Computed values

InTaS<sub>2</sub>Se<sub>2</sub> in Pm, nanosheet, 3-layer slab; r2SCAN meta-GGA (remark: doubtful: the smearing may have much effect on the result); electron affinity 5.73 eV
β-zirconium chloronitride, nanosheet, number of layers: 1; DFT-LDA; electron affinity 5.02 eV
SnGe<sub>4</sub>Se<sub>2</sub>Te<sub>3</sub> in Cm, (0 1 0) face, 8.2 Å slab; HSE06@PBE; electron affinity 3.82 eV
Sc<sub>3</sub>AlN<sub>4</sub> in C2/m, (0 1 0) face, 4.6 Å slab; GGA-PBEsol; electron affinity 3.28 eV
GaAlTeO<sub>6</sub> in P-42<sub>1</sub>m, (1 0 0) face, 6.9 Å slab; GGA-PBE; electron affinity 6.56 eV
4H-gallium monoselenide, nanosheet, number of layers: 1; GGA-PBE; electron affinity 3.81 eV; vs experiment: GaSe (phase not stated): electron affinity = 3.35 eV
sinoite (disilicon dinitride oxide), (0 1 0) face, 11.1 Å slab; HSE06@PBE; electron affinity 2.84 eV
boron nitride in P-6m2, nanosheet, 3-layer slab; MS2; electron affinity 1.03 eV; vs experiment: BN (cubic, F-43m): electron affinity = -0.3 eV